La3Pd4Zn7 [No. 12] by r2SCAN meta-GGA -> density 8.06 g/cm³, energy above competing phases 19 meV/atom, cohesive energy 3.36 eV/atom, states at Fermi level 0.52 per eV per atom
CdIn10S16 [No. 115], no spin by r2SCAN meta-GGA -> density 4.63 g/cm³, cohesive energy 3.45 eV/atom
1T-rhodium ditelluride [No. 164] by vdW-DF3-opt2 -> density 8.25 g/cm³, energy above competing phases 27 meV/atom, states at Fermi level 0.56 per eV per atom [observed: density 8.26 g/cm³ (X-ray density)]
ordered MgTe0.2Se0.8 [No. 119] by r2SCAN+rVV10 -> density 3.43 g/cm³, energy above competing phases 30 meV/atom, cohesive energy 3.59 eV/atom